{"compound": "cubic BAs", "space_group": "F-43m", "system": "As on B's site next to interstitial H, charge +1, C3v symmetry", "method": "RPBE at r2SCAN's lattice", "remark": "the cell may be too small", "H-As bond distance at the defect in the 64-site cell with one k-point [angstrom]": 1.564}